DFT results

Task: estimate the DFT-r2SCAN result for In3P2As (No. 119).
Answer: bulk modulus K 65 GPa